Calculated properties

DFT (r2SCAN) predicts that BaSn2PAs [P4mm] has a lattice constant a of 5.156 Å, a lattice constant c of 6.414 Å, a theoretical density of 4.680 g/cc and an average nearest-neighbor distance of 2.794 Å.
DFT-PBEsol gives anatase-type SnO2 [I41/amd] ((001)-plane biaxial strain: +2.4%) a lattice constant a of 4.111 Å, a lattice constant c of 10.01 Å, a theoretical density of 5.917 g/cc, an average nearest-neighbor distance of 2.059 Å, a shortest O–neighbor distance in the first coordination shell of 2.059 Å and a maximum distance from O to its first-shell neighbors of 2.103 Å. As measured, unstrained SnO2 (cassiterite, P42/mnm) has a density of 6.99 g/cm³ (pure material).
DFT (r2SCAN) predicts that NbWCo4 [P-6m2] has a lattice constant a of 4.676 Å, a lattice constant c of 7.638 Å, a theoretical density of 11.77 g/cc, an average nearest-neighbor distance of 2.455 Å, a shortest W–neighbor distance in the first coordination shell of 2.683 Å and a maximum distance from W to its first-shell neighbors of 2.895 Å.
rev-vdW-DF2 gives GeScSbTe4 [R3m] ((0001)-plane biaxial strain: +1.6%) a lattice constant a of 4.253 Å, a lattice constant c of 40.82 Å, a theoretical density of 5.840 g/cc, an average nearest-neighbor distance of 2.928 Å, a shortest Te–neighbor distance in the first coordination shell of 2.854 Å and a maximum distance from Te to its first-shell neighbors of 3.313 Å.
DFT-PBEsol gives Al3InP4 [P-43m] a lattice constant a of 5.569 Å, a theoretical density of 3.073 g/cc, an average nearest-neighbor distance of 2.396 Å, a shortest Al–neighbor distance in the first coordination shell of 2.380 Å and a maximum distance from Al to its first-shell neighbors of 2.380 Å.
DFT-PBE predicts that WMo2 [Fmmm] (+2% strain applied along the [010] axis) has a lattice constant a of 3.155 Å, a cell length b of 4.576 Å, a lattice constant c of 13.35 Å, a theoretical density of 12.95 g/cc, an average nearest-neighbor distance of 2.725 Å and a shortest W–neighbor distance in the first coordination shell of 2.731 Å.
DFT-PBEsol gives LaScHf2O7 [C2] (+1.6% strain applied along the [010] axis) a lattice constant a of 6.864 Å, a cell length b of 9.292 Å, a lattice constant c of 5.452 Å, a theoretical density of 6.298 g/cc, an average nearest-neighbor distance of 2.007 Å and a shortest O–neighbor distance in the first coordination shell of 1.954 Å.
PBE+D3(BJ) gives Ga4SeS3 [P3m1] (at 4 GPa) a lattice constant a of 3.559 Å, a lattice constant c of 14.79 Å, a theoretical density of 4.645 g/cc, an average nearest-neighbor distance of 2.343 Å, a shortest Ga–neighbor distance in the first coordination shell of 2.320 Å and a maximum distance from Ga to its first-shell neighbors of 2.409 Å.